Crystal; Space group; Case; Functional; Average DOS within approximately ±0.2 eV of the Fermi level [states/eV per atom]; Spin polarisation in the vicinity of the Fermi level [%]; Maximum local spin moment [μB]
Fe₅Ir₄; I4/mmm; (100) slab, 7.8 Å film; optPBE-vdW; 1.563; -17.93; 2.937